{"formula": "orthorhombic Cd3GaSb3", "sg": "Pna2_1, No. 33", "xc": "r²SCAN+rVV10", "D_calc [g/cm^3]": 6.28, "energy relative to competing phases [meV/atom]": 111, "atomization energy per atom [eV atom⁻¹]": 2.20, "density of states at the Fermi level [per eV per atom]": 0.03}
{"formula": "tetragonal thallium hafnium bromide (Tl2HfBr6)", "sg": "P4/mnc, No. 128", "xc": "rev-vdW-DF2", "D_calc [g/cm^3]": 6.18, "energy relative to competing phases [meV/atom]": -60}